First-principles data

CdCr2O5 [Cmcm]; PBE+U; largest spin moment on one atom 2.230 μB
SiSn [Imm2]; HSE; computed band gap 0.22 eV
CrMoC₂ [Pmm2]; GGA-PBE (remark: doubtful: it includes the strain energy of another functional's geometry); formation energy -0.07 eV/atom
Ga₂AlAs₂Sb [P3m1]; r²SCAN (remark: doubtful: the gap is so narrow that the bands may be inverted); hole mass (harmonic mean over directions) 0.119 m_e
B₂Al₃P₄As [R3m]; GGA-PBEsol (remark: without LO-TO splitting); highest zone-center phonon 707 cm-1
Fe₅ZnO₈ [Cm]; PBE+U; largest spin moment on one atom 4.280 μB
Al₂PAs [P3m1], +2% biaxial strain in the (0001) plane; r²SCAN; lowest optical phonon at the zone centre (negative if imaginary) 53.42 cm⁻¹; mean electronic relative permittivity 7.858; long-wavelength refractive index (mean over directions) 2.803
Lu (lutetium) [P6₃/mmc], -1.5% uniaxial strain along [0001]; GGA-PBE; lattice constant a 3.512 Å; lattice constant c 5.386 Å; density 10.10 g/cm³; mean distance to the nearest neighbour 3.371 Å; shortest distance from Lu to its first shell of neighbours 3.371 Å; longest distance from Lu to its first shell of neighbours 3.512 Å [observed: unstrained Lu (cph, P63/mmc): a = 3.5, c = 5.55 Å; unstrained Lu (hcp, P63/mmc): density 9.74 g/cm³]
WMoSe4 [P-3m1]; vdW-DF (remark: doubtful: it includes the strain energy of another functional's geometry); formation energy -0.49 eV/atom
TaNbSi4 [P2]; SCAN (remark: doubtful: it includes the strain energy of another functional's geometry); formation energy -0.46 eV/atom
hexagonal InGaO₃ [P6₃/mmc]; r²SCAN+rVV10; electron effective mass 0.22 m_e
In3Ga2P5 [R3m], +1.5% uniaxial strain along [11-20]; GGA-PBEsol; lattice constant a 4.030 Å; lattice constant c 49.44 Å; density 4.531 g/cm³; mean distance to the nearest neighbour 2.439 Å; shortest distance from P to its first shell of neighbours 2.351 Å; longest distance from P to its first shell of neighbours 2.547 Å